{"formula": "hydroxylated monoclinic HfO2(-111), with 2.3 terminal OH and 2.3 bridging OH per nm²", "case": "surface O atom (bonded to 3 Hf, and to Zr of the adsorbate; 1.4 Å below the adsorbate-free surface's top heavy atom) beside the adsorbed product of the step O-H* + O-Zr(C5H5)(NMe2)2* → (O)2Zr(C5H5)(NMe2)* + HNMe2 (earlier: ZrCp(NMe2)3 binds at O-H and loses NMe2 as HNMe2), coverage 0.76 per nm²", "xc": "r2SCAN ΔSCF on r2SCAN+rVV10 geometries", "remark": "its lab check passed, but had no case like this; the product may have lower forms", "binding energy E_b of the oxygen 1s level with respect to the vacuum level of the surface without adsorbates (calibrated to one measured line) [eV]": 534.80, "oxygen 1s core-electron binding energy shift (ΔCEBE) from the same level in the substrate [eV]": -0.41, "initial-state contribution to the O 1s core-level shift relative to the substrate peak [eV]": -0.32, "O 1s core-level shift from the substrate line (final-state part only) [eV]": -0.09}
{"formula": "pristine copper (111) substrate", "case": "O atom (in C4O4W; bonded to C; one of 4 alike) of the adsorbed product of the step W(CO)5* → W(CO)4* + CO* (earlier: W(CO)6 dissociates at its bond to CO), coverage 1.14 per nm²", "xc": "r2SCAN ΔSCF on r2SCAN+rVV10 geometries", "remark": "its lab check passed, but had no case like this; the product may have lower forms", "BE(O 1s) relative to the Fermi edge with single-line experimental calibration [eV]": 531.59}
{"formula": "bare (0001) β-Si3N4", "case": "O atom (in C5MoO5; bonded to C; one of 3 alike) of reacted Mo(CO)6 (split into C5MoO5 (on N and Si) and CO (on N and Si)), coverage 0.67 per nm²", "xc": "r2SCAN ΔSCF on r2SCAN+rVV10 geometries", "remark": "its lab check passed, but had no case like this; the surface is metastable, as it has a lower form; other products may be lower", "binding energy E_b of the oxygen 1s level with respect to the vacuum level of the surface without adsorbates (calibrated to one measured line) [eV]": 538.29}
{"formula": "amorphous InGaZnO4 surface at a coverage of 6.9 OH per nm²", "case": "surface O atom (bonded to Zn and Ga, and to Sn of the adsorbate; 0.5 Å below the adsorbate-free surface's top heavy atom) beside the adsorbed product of the step O-Sn(iPr)(NMe2)2* + H2O → O-Sn(iPr)(NMe2)(OH)* + HNMe2 (earlier: Sn(iPr)(NMe2)3 binds at O-H and loses NMe2 as HNMe2), coverage 0.86 per nm²", "xc": "r2SCAN ΔSCF on r2SCAN+rVV10 geometries", "remark": "its lab check passed, but had no case like this; one small patch, and a learned potential made the glass; the surface is metastable, as it has a lower form; the product may have lower forms", "binding energy E_b of the oxygen 1s level with respect to the vacuum level of the surface without adsorbates (calibrated to one measured line) [eV]": 534.74, "oxygen 1s core-electron binding energy shift (ΔCEBE) from the same level in the substrate [eV]": 0.19, "initial-state contribution to the O 1s core-level shift relative to the substrate peak [eV]": -0.10, "O 1s core-level shift from the substrate line (final-state part only) [eV]": 0.29}
{"formula": "Al2O3 (amorphous) between the (111) faces of two platinum electrodes", "case": "O atom (bonded to 2 Al at 1.66 to 1.70 Å with an angle of 145°; 4.0 Å into the amorphous Al2O3 from the electrode's outer plane) in a stack", "xc": "r2SCAN ΔSCF", "remark": "atoms' shifts narrowly missed their lab check; one small model of the interface; the oxide's binding energies are probably too high", "O 1s XPS peak position in binding energy (E_F = 0, calibrated to one measured peak) [eV]": 529.66}
{"formula": "hydroxyl-covered α-Al2O3(0001) bearing 5.1 bridging and 5.1 terminal OH per nm²", "case": "O atom (bonded to H and C; accepting an H bond from O, donating an H bond to O) of intact adsorbed acetic acid, coverage 0.73 per nm²", "xc": "r2SCAN ΔSCF on r2SCAN+rVV10 geometries", "remark": "a bond of the surface opens", "binding energy E_b of the oxygen 1s level with respect to the vacuum level of the surface without adsorbates (calibrated to one measured line) [eV]": 539.99, "oxygen 1s core-electron binding energy shift (ΔCEBE) from the same level in the substrate [eV]": 3.47, "initial-state contribution to the O 1s core-level shift relative to the substrate peak [eV]": 2.82, "O 1s core-level shift from the substrate line (final-state part only) [eV]": 0.65}
{"formula": "orthorhombic Hf0.5Zr0.5O2 between W(001) electrodes with 6.0 more O per nm²", "case": "O atom (bonded to 2 Zr at 2.13 to 2.23 Å and 2 Hf at 2.16 to 2.23 Å; 2.8 Å from the defect's centre; 4.1 Å into the orthorhombic Hf0.5Zr0.5O2 from the electrode's outer plane that the polarization points towards) at interstitial F (2.5 Å into the orthorhombic Hf0.5Zr0.5O2 from the electrode's outer plane that the polarization points towards) in a stack", "xc": "LAK ΔSCF on r2SCAN geometries", "remark": "atoms' shifts narrowly missed their lab check; one small model of the interface; the stack has a lower, rebuilt form; includes a wider rearrangement of the stack; the oxide's binding energies are probably too high", "O 1s XPS peak position in binding energy (E_F = 0, calibrated to one measured peak) [eV]": 530.87}
{"formula": "bare Si0.5Ge0.5(100), with buckled dimers (p(2×2))", "case": "O atom (bonded to H and C) of intact adsorbed acetylacetone (enol), coverage 0.82 per nm²", "xc": "HSE06 ΔSCF on r2SCAN+rVV10 geometries", "remark": "one random arrangement of the alloy", "binding energy E_b of the oxygen 1s level with respect to the vacuum level of the surface without adsorbates (calibrated to one measured line) [eV]": 536.93}
{"formula": "pristine tungsten (110) substrate", "case": "O atom (bonded to 3 W of the surface) of reacted SOCl2 (split into S (on W), O (on W) and 2 × Cl (on W)), coverage 0.88 per nm²", "xc": "RPBE ΔSCF on r2SCAN+rVV10 geometries", "remark": "its lab check passed, but had no case like this; other products may be lower", "BE(O 1s) relative to the Fermi edge with single-line experimental calibration [eV]": 530.59}
{"formula": "TaN(001)/a-Al2O3/TaN(001) MIM structure", "case": "mean line of the regular O atoms 3 to 5.5 Å from the metal in the amorphous Al2O3 in a stack", "xc": "PBEsol ΔSCF on r2SCAN geometries", "remark": "one small model of the interface; the stack has a lower, rebuilt form; the oxide's binding energies are probably too high", "O 1s XPS peak position in binding energy (E_F = 0, calibrated to one measured peak) [eV]": 532.60}
{"formula": "bare Pd(111)", "case": "O atom (bonded to H and C; donating an H bond to O) of intact adsorbed acetylacetone (enol), coverage 0.95 per nm²", "xc": "r2SCAN ΔSCF on r2SCAN+rVV10 geometries", "remark": "its lab check passed, but had no case like this", "BE(O 1s) relative to the Fermi edge with single-line experimental calibration [eV]": 532.17}
{"formula": "hydroxylated SnO2(110) surface of rutile carrying 4.7 terminal plus 4.7 bridging OH per nm²", "case": "surface O atom (bonded to 2 Sn, and to Sn of the adsorbate; 0.7 Å below the adsorbate-free surface's top heavy atom) beside the adsorbed product of the step O-H* + O-Sn(NMe2)3* → (O)2Sn(NMe2)2* + HNMe2 (earlier: Sn(NMe2)4 binds at O-H and loses NMe2 as HNMe2), coverage 0.78 per nm²", "xc": "HSE06 ΔSCF on r2SCAN+rVV10 geometries", "remark": "its lab check passed, but had no case like this; the product may have lower forms", "binding energy E_b of the oxygen 1s level with respect to the vacuum level of the surface without adsorbates (calibrated to one measured line) [eV]": 536.55, "oxygen 1s core-electron binding energy shift (ΔCEBE) from the same level in the substrate [eV]": 0.51}